compound & space group & case & method & result \\
\hline
CaLa2Te3 & P-3m1 & neutral La-on-Ca antisite, 24-atom cell, from the pure elements & SevenNet-l3i5 (machine-learned potential) & formation enthalpy 0.17 eV \\
calcium hexafluorotitanate & #225 & fluorine-site oxygen, 1 out of 24 & SevenNet-l3i5 (machine-learned potential) & substitution energy E_sub 3.51 eV \\